Computed values

| formula | case | theory | result |
|---|---|---|---|
| Ta(CH3)3Cl2 + CH3SH → Ta(CH3S)(CH3)3Cl + HCl protolysis transition state in the gas phase | singlet path | ωB97X-D3(BJ) | interatomic distance R(H-Cl) of the incipient bond 1.38 angstrom; Mayer bond order of the forming H-Cl bond 0.70 |
| the reactant complex of the gas-phase protolysis Mo(NH2)2Cl2 + NH3 → Mo(NH2)3Cl + HCl | triplet | ωB97X-D3(BJ) | d(H–Cl) for the bond formed by the reaction 2.85 angstrom; Mayer bond order of the H–Cl bond formed in the reaction 0.00 |
| reactant adduct in the vapor-phase protolysis step Mo(OH)Cl4 + H2O → Mo(OH)2Cl3 + HCl | doublet | ωB97X-D3(BJ) | d(H–Cl) for the bond formed by the reaction 2.62 angstrom; Mayer bond order of the H–Cl bond formed in the reaction 0.00 |
| the reactant complex of the gas-phase protolysis Al(CH3)2Cl + CH3C(O)OH → Al(CH3C(O)O)(CH3)2 + HCl | singlet | ωB97X-D3(BJ) | d(H–Cl) for the bond formed by the reaction 1.99 angstrom; Mayer bond order of the H–Cl bond formed in the reaction 0.20 |
| pre-reactive complex in the gas-phase reaction of HfCl4 with CH3C(O)OH forming Hf(CH3C(O)O)Cl3 and HCl | singlet | ωB97X-D3(BJ) | d(H–Cl) for the bond formed by the reaction 2.10 angstrom; Mayer bond order of the H–Cl bond formed in the reaction 0.14 |
| the reactant complex of the gas-phase protolysis W(NH2)3Cl2 + NH3 → W(NH2)4Cl + HCl | doublet | ωB97X-D3(BJ) | d(H–Cl) for the bond formed by the reaction 2.67 angstrom; Mayer bond order of the H–Cl bond formed in the reaction 0.00 |
| PtCl2(CO)2 + HBr → PtBrCl(CO)2 + HCl protolysis transition state in the gas phase | singlet path | ωB97X-D3(BJ) | interatomic distance R(H-Cl) of the incipient bond 1.52 angstrom; Mayer bond order of the forming H-Cl bond 0.49 |
| InCl3 + CH3SH → In(CH3S)Cl2 + HCl protolysis transition state in the gas phase | singlet path | ωB97X-D3(BJ) | interatomic distance R(H-Cl) of the incipient bond 1.43 angstrom; Mayer bond order of the forming H-Cl bond 0.64 |